{"compound": "Os₂TaGa", "space_group": "Fm3̄m", "method": "r2SCAN+rVV10", "density [g/cc]": 17.73, "ΔE vs. competing phases [meV/atom]": -118, "cohesive energy [eV atom⁻¹]": 7.53, "DOS at E_F [per eV per atom]": 0.04}
{"compound": "cubic perovskite cesium cadmium fluoride", "space_group": "Pm3̄m", "method": "HSE06, on the structure from r2SCAN, of the electrons alone, at long wavelengths", "refractive index n (HSE06)": 1.556, "HSE06-calculated refractive-index anisotropy Δn": 0.000}